Computed values

## PaNa2Br6 (space group P4_2/mnm), Na_Pa–Pa_Na double antisite, charge: 0
r²SCAN+rVV10 results
defect formation energy E_form of a closely spaced antisite pair: 2.95 eV

## (11-20) CsBrF6 surface (space group R-3), outermost layer F, subsurface F and F, from the bulk band edges
r2SCAN results
EA: 4.00 eV

## Ti3Ge (space group I-4), (110) surface, ending in Ti over Ti and TiGe
r2SCAN results
scalar surface stress ½ Tr f (positive if tensile): -0.4 N/m

## Ge2.222Si0.778N4 (space group P6_3/m), random substitutional alloy
r2SCAN results
mixing energy: 5.3 meV per atom
interaction parameter Ω: 0.064 eV per shared site
density ρ: 4.81 g cm⁻³
relative volume deviation from Vegard's law: -0.1 %

## CsSmC2O6 (space group C2/c), Zr-on-Sm substitution (Zr_Sm), optimal growth conditions for forming the defect
r²SCAN with HSE06 band edges results
formation energy for EF in the middle of the band gap: 0.68 eV

## Hf2(CN2)N2 (space group P-3m1), neutral Hf vacancy, Hf-rich
r2SCAN results
ΔM_net: 0.0 Bohr magnetons

## beta-Ga2O3 (space group C2/m), Cl on O's site next to Cl on O's site
HSE06 results
remark: shallow levels aren't counted
equilibrium charge state over the whole gap: 2 e

## (010) Ga2MnTeO8 surface (space group Cmmm), outermost layer 2 O, subsurface MnGa2TeO4, from the bulk band edges
r²SCAN+U results
valence band maximum below the vacuum level: 7.90 eV

## (110) GaRuSc surface (space group Imma), outermost layer a half-occupied layer of RuGa, subsurface Sc
r2SCAN results
specific surface energy: 1.68 J m-2

## MgAg2GeO4 (space group I-4), Mg antisite on the Ag site (Mg_Ag), Wyckoff position 2a (0, 0, 0)
r²SCAN with HSE06 band edges results
remark: further charges may be stable
Ec − ε(0/+1): 0.05 eV

## CdMgTe2 (space group R3m), Cd self-interstitial (Cd_i)
HSE06 results
remark: further charges may be stable
ε(+1/+2) − Ev: 1.65 eV
Ec − ε(+1/+2): 0.57 eV
ε(0/+1) − Ev: 1.81 eV
Ec − ε(0/+1): 0.41 eV

## P4ON6 (space group Pnnm), S-on-N substitution (S_N), Wyckoff position 8h (0.18, 0.88, 0.3), chemical potentials set by the host's decomposition phases
r²SCAN with HSE06 band edges results
remark: further charges may be stable
formation energy E_f of the defect with charge +1 for a Fermi level at the top of the valence band: -0.96 eV
formation energy E_f of the defect with charge 0 for a Fermi level at the top of the valence band: 2.35 eV
formation energy E_f of the defect with charge -1 for a Fermi level at the top of the valence band: 5.51 eV

## wurtzite InAs (space group P63mc), Se on As's site, in the growth that favours it most
r²SCAN+rVV10 with HSE06 band edges results
formation energy for EF in the middle of the band gap: -0.19 eV

## (10-11) NbTiC2 surface (space group R-3m), outermost layer a half-occupied layer of Ti, subsurface C
r2SCAN results
scalar surface stress ½ Tr f (positive if tensile): 0.1 N/m

## (20-1) Bi2CaO4 surface (space group C2/m), outermost layer BiO, subsurface O, from the bulk band edges
HSE06 results
EA: 2.91 eV

## (100) Pd3Co surface (space group P4/mmm), outermost layer a half-occupied layer of Pd, subsurface CoPd
r2SCAN results
outward displacement of the outermost Pd atoms relative to the slab centre: -0.14 Å

## GeSe2O6 (space group Pa-3), Cl-on-O substitution (Cl_O)
r²SCAN with HSE06 band edges results
ε(0/+1) − Ev: 2.86 eV
Ec − ε(0/+1): 2.23 eV
ε(−1/0) − Ev: 4.08 eV
Ec − ε(−1/0): 1.01 eV

## (010) Nb2Mg3O8 surface (space group Cmce), outermost layer a half-occupied layer of MgO2, subsurface 2 O, from the bulk band edges
HSE06 results
EA: 2.39 eV

## (111) GaAu3Ca surface (space group Pa-3), outermost layer 3 Au, subsurface 3 Ca
r2SCAN results
outward displacement of the outermost Au atoms relative to the slab centre: -0.38 Å

## Ca2Nb2O7 (space group P21), (001) surface, ending in CaO over O
r2SCAN results
scalar surface stress ½ Tr f (positive if tensile): -0.1 N/m

## (010) beta-MoMgO4 surface (space group C2/m), outermost layer 2 O (out of 6 O), subsurface Mg, a half-occupied layer of Mo, 4 O (out of 6 O) and Mg2Mo2O4
r2SCAN results
specific surface energy: 0.45 J m-2

## Rb2SbB3O8 (space group P2_1/c), H at an interstitial site (H_i)
HSE06 results
ε(−1/+1) − Ev: 3.78 eV
Ec − ε(−1/+1): 1.89 eV

## wolframite-type TaScO4, Zr-on-Sc substitution (Zr_Sc)
r²SCAN with HSE06 band edges results
ε(0/+1) − Ev: 5.07 eV
Ec − ε(0/+1): 0.74 eV

## (001) Sn5Zn2Hg3Cu10S20 surface (space group C2), outermost layer Hg, subsurface S, Cu, S, Sn and S, from the bulk band edges
r2SCAN results
EA: 5.53 eV